Compound, Space group, Case, Method, Formation energy [eV/atom]
TbThNi2, Amm2, -, DFT-r2SCAN, -0.41
6H-Ba3CoIr2O9, -, -, DFT-r2SCAN, -1.91
SbAsSe3, Pnma, -, HSE06+D3, -0.18
GaAl3N4, Pm, -, DFT-HSE06, -1.27
Ga4Sb3As, I-42m, -, r2SCAN+rVV10, -0.25
Ba4YCuW2O12, P4/mmm, -, DFT-r2SCAN, -2.86
Bi14Te13Se8, R-3, -, r2SCAN+rVV10, -0.34
AgZnGaTe3, I-42d, -, DFT-HSE06, -0.47
HeTa54, P-4m2, no spin, DFT-r2SCAN, 0.06
MgCdZn2Te4, I-42m, -, DFT-HSE06, -0.70
lithium metathiogermanate, P6_1, -, DFT-r2SCAN, -1.03
In2Ga4O9, P-1, -, r2SCAN+rVV10, -2.05